First-principles data

thermal ALD of PtSi on Si-terminated PtSi(011) (axes b < a < c) from Pt(PF3)4, then SiCl4, then H2, doses: 10 Pa for 2 s then 100 Pa for 10 s then 100 Pa for 10 s, with 5 s purges; a mean-field microkinetic model on optB88-vdW//rev-vdW-DF2 (worse than guessing on published processes) (remark: this model missed its lab check; growth from the precursor alone may be false; saturation is unsure, as dense layers rebuild the surface; unlimited, CVD-like growth from an endless supply of gas, off the film's composition, with solid PtP2 favoured); net Pt atom uptake per ALD cycle at 300 °C 6.2 atoms/nm²; net Si atom uptake per ALD cycle at 300 °C 0.00 atoms/nm²